Calculated properties

NV⁻ centre (side: Sn, back: 2 × Sn) in (+1.3, +1.3, 0)%-strained 3C-SiC | PBE (216 sites) | axial zero-field splitting (ZFS) constant D 970.1 MHz | rhombic ZFS parameter 61.3 MHz
NV defect (q = −1) in (+1, +0.5, 0)%-strained diamond with a single Si in a side position | PBE (216 sites) | axial zero-field splitting (ZFS) constant D 2249 MHz | rhombic ZFS parameter 258 MHz | dipolar part b of the ¹³C hyperfine tensor at C1 19.2 MHz